Computed values

formula, symmetry, theory, calculated ε(lowest unoccupied) − ε(highest occupied) [eV], maximum local spin moment [μ_B]
Ca2CrPO7, Cm, DFT-HSE06, 2.328, 0.955